| Formula | Case | Method | Remark | Result |
|---|---|---|---|---|
| OH-terminated amorphous SiO<sub>2</sub> (4.1 OH nm⁻²) | reaction O-[C4H12NSi]* + HfCl4 → O-HfCl3* + [C4H12NSi]Cl at a full inhibitor layer of bis(dimethylamino)dimethylsilane (bound by SiMe2(NMe2)2 + H* → SiC4H12N* + C2H7N; 2.1 per nm²), in-plane cell area 1.45 nm², pressure of the gas 10 Pa | transition-state theory on rev-vdW-DF2//r2SCAN+rVV10 | not checked against measurements; from a constrained structure, not a true saddle; one patch of a glass that a learned potential made; the slab has a lower form; with estimated vibrations | log10 of the rate constant from the adsorbed state in s⁻¹ at 250 °C 1.0 |
| amorphous Si3N4 with 4.3 NH2 and 4.3 NH per nm² | reaction [C2H3O2]* + MoO2Br2 → Br* + [C2H3O2]MoO2Br at a full inhibitor layer of acetic acid (bound by AcOH + NH2* → C2H3O2* + NH3; 4.3 per nm²), 1.16 nm² cell, gas at 10 Pa | transition-state theory on rev-vdW-DF2//r2SCAN+rVV10 | not checked against measurements; from a constrained structure, not a true saddle; its edge-sharing tetrahedra may be unusually reactive; one patch of a glass that a learned potential made; the slab has a lower form; with estimated vibrations | log10 of the rate constant from the adsorbed state in s⁻¹ at 400 °C -4.3 |